[r2SCAN+rVV10] NeMoI₃ in P6̄, No. 174: volume = 35.4 Å³/atom